Calculated properties

rocksalt scandium phosphide, Zr atom occupying a Sc lattice site, 6.25% Zr substitution; PBEsol; lattice parameter a: 5.251 Å; mean distance between the dopant and its 6 nearest neighbours: 2.624 Å; relative change in mean atomic volume: -0.181 %
Pd2AuAg (P2/m), Cd substituting for Pd (next to 2 Ag, 4 Au and 6 Pd), 1 in 16; PBEsol; lattice parameter a: 4.853 Å; length of lattice vector b: 2.814 Å; unit cell dimension c: 4.886 Å; mean distance between the dopant and its 12 nearest neighbours: 2.835 Å; relative change in mean atomic volume: 0.795 %
Ga₄SeTe₃ (P3m1), Cd atom occupying a Ga lattice site (site 4 of 4), 1 out of 16; PBE+D3(BJ); lattice parameter a: 4.029 Å; unit cell dimension c: 16.30 Å; mean distance between the dopant and its 4 nearest neighbours: 2.710 Å; relative change in mean atomic volume: -0.172 %
Fe₃Mn₅ (I4/mmm); PBEsol (remark: doubtful); lattice parameter a: 4.857 Å; unit cell dimension c: 6.883 Å
SeTeZn₂ (P4̄m2); PBEsol; lattice parameter a: 4.147 Å; unit cell dimension c: 5.842 Å; volumetric mass density: 5.575 g cm⁻³; average nearest-neighbour interatomic distance: 2.507 Å; avg. distance from Se to its 4 NNs: 2.477 Å
Zn2InAl3O8 (P1), F substituting for O (site 1 of 8), 1 in 16; PBEsol; lattice parameter a: 3.184 Å; length of lattice vector b: 5.543 Å; unit cell dimension c: 8.727 Å; mean distance between the dopant and its 4 nearest neighbours: 2.236 Å; relative change in mean atomic volume: 2.271 %
MoS₈W₃ (Pmm2), Fe atom occupying a W lattice site (site 2 of 3), 1 out of 6; r2SCAN+D3(BJ); lattice parameter a: 3.172 Å; length of lattice vector b: 12.30 Å; unit cell dimension c: 5.495 Å; mean distance between the dopant and its 6 nearest neighbours: 2.358 Å; relative change in mean atomic volume: -0.376 %
silver(I) oxide (P4₂/nnm), (001) biaxial strain, ε∥ = -0.8%; PBEsol; lattice parameter a: 4.666 Å; unit cell dimension c: 4.779 Å
As₂Ga₃Sb (P3m1); r²SCAN; lattice parameter a: 4.123 Å; unit cell dimension c: 20.21 Å
CuPSr (P6₃/mmc), Se atom occupying a P lattice site, 1 out of 8; r²SCAN; lattice parameter a: 4.103 Å; unit cell dimension c: 8.640 Å; mean distance between the dopant and its 3 nearest neighbours: 2.565 Å; relative change in mean atomic volume: 1.322 %
MgNi4S8 (R-3m); PBE; lattice parameter a: 6.745 Å; unit cell dimension c: 17.99 Å
AlRu₂Ta (P4/mmm); PBE; lattice parameter a: 3.116 Å; unit cell dimension c: 6.096 Å; volumetric mass density: 11.50 g cm⁻³; average nearest-neighbour interatomic distance: 2.671 Å; shortest nearest-neighbor distance: 2.662 Å
Mo2S3Se (C2/m); PBE+D3(BJ); lattice parameter a: 25.13 Å; length of lattice vector b: 3.179 Å; unit cell dimension c: 5.502 Å; volumetric mass density: 5.674 g cm⁻³; average nearest-neighbour interatomic distance: 2.419 Å; angle β between the conventional lattice vectors a and c: 102.2 deg
3R graphite (carbon), N at a substitutional site, 6.25% N substitution; r2SCAN+rVV10; lattice parameter a: 2.448 Å; unit cell dimension c: 9.866 Å; mean distance between the dopant and its 3 nearest neighbours: 1.412 Å; relative change in mean atomic volume: -2.340 %
ZrN, (10-10) film, about 11 Å thick; PBEsol; lattice parameter a: 3.169 Å; length of lattice vector b: 5.639 Å; average nearest-neighbour interatomic distance: 2.237 Å; z_max − z_min of the atomic positions: 9.448 Å
AsBi₃Ga₄ (Amm2), Ge atom occupying an As lattice site, 1 out of 4; PBE; lattice parameter a: 4.417 Å; length of lattice vector b: 8.874 Å; unit cell dimension c: 12.60 Å; mean distance between the dopant and its 4 nearest neighbours: 2.541 Å; relative change in mean atomic volume: -0.358 %